Calculations on As2Te2Se [P21/c] with r²SCAN+rVV10 yield an E<sub>form</sub> of 0.0 eV atom⁻¹.